formula  symmetry  theory  remark  formation energy per atom [eV per atom]
AlAsSSe3  #1  PBEsol+D3(BJ)  doubtful: it includes the strain energy of another functional's geometry  -0.2
Pt8CuAg  P4/m  GGA-PBEsol  -  0.0
Ir6GaAl5  Cmmm  GGA-PBEsol  -  -0.8
Ta4V2C3N3  #156  GGA-PBEsol  -  -0.8